NpO2F2 (R-3m), sheet, 3 layers
functional: rVV10+SOC
ionization energy: 7.50 eV

Sr3MgO (Pm-3m), neutral O vacancy, 40-atom cell, from the pure elements
functional: r2SCAN
remark: doubtful
formation energy E_f: 6.08 eV

Ba2YAg3Bi4 (P-4m2), neutral Bi-on-Ag antisite (4-fold site), 30-atom cell
functional: r2SCAN
electronic density of states near the Fermi level (within about 0.4 eV): 0.298 states/eV per atom

cubic Cd4SSe3 (P-43m)
functional: PET-MAD-S 1.6+D3(BJ) (machine-learned potential)
ΔE_mix vs. F-43m CdS and F-43m CdSe: 3.265 meV atom⁻¹

tetragonal AlHfIr2Sr (I-4m2), neutral strontium-site vacancy, 25-atom cell, μi = μi(pure element)
functional: PET-OMat-S (machine-learned potential)
formation energy E_f: 2.97 eV

tetragonal AgAsIn2Te2 (I-4m2)
functional: r2SCAN
cell volume per atom: 32.1 Å³ per atom

SrCu3Si2 (P63/mmc), (10-10) surface, 10.4 Å film
functional: r2SCAN
calculated VBM–CBM gap: 0.00 eV

MgPt5Al2 (I4/mmm)
functional: r2SCAN
cell volume per atom: 14.8 Å³ per atom

cubic Ba2InO6Pt (Fm-3m)
functional: r2SCAN
electronic density of states near the Fermi level (within about 0.4 eV): 0.574 states/eV per atom

rhombohedral AgAl3Cu3 (R3m), (11-20) face, film thickness 5.5 Å
functional: HSE06
remark: doubtful: the cells may differ in a second way, such as a distortion that only some of them made, so their differences needn't come from the stated change
workfunction: 4.17 eV

orthorhombic CaMg2Pt (Pnma)
functional: OFR2
electronic density of states near the Fermi level (within about 0.4 eV): 0.479 states/eV per atom

monoclinic CuF6NiSr (C2), neutral native copper interstitial, 27-atom cell, μi = μi(pure element)
functional: PBEsol
formation energy E_f: 1.43 eV